[DFT-HSE06] zinc-blende indium(III) phosphide, molybdenum-on-indium substitution, spin-polarized, total moment 2 μB at charge state +1 and 1 μB at charge state 0: (+/0) level relative to the valence band maximum = 1.05 eV, (+/0) level's depth below the conduction band minimum = 0.30 eV
[DD-r2SCAN] α-aluminium oxide (R-3c, rhombohedral), platinum in an interstitial position, μ_tot(q = -1) = 1 μB, μ_tot(q = -2) = 0 μB, q = -1 in a metastable atomic configuration (remark: one charge is never the lowest (negative U)): (-/2-) level relative to the valence band maximum = 5.51 eV, (-/2-) level's depth below the conduction band minimum = 4.64 eV
[DFT-HSE06] diamond cubic Si (Fd-3m), B on Si's site next to Pt on Si's site, in its lowest form at each charge: (+/0) level relative to the valence band maximum = 0.29 eV, pressure dependence of the (+1/0) level above E_V, d(E_T − E_V)/dP = -9 meV/GPa, rate of change with pressure of E_C − E_T for the (+1/0) level = -9 meV/GPa
[r2SCAN+rVV10 on r2SCAN geometries] an extra Ir atom in amorphous AlN, mean over cells' lowest sites (remark: not checked against measurements; a learned potential made the glass; charge or spin leaves the guest in some cells; inside a band): (3+/2+) level relative to the valence band maximum = -0.16 eV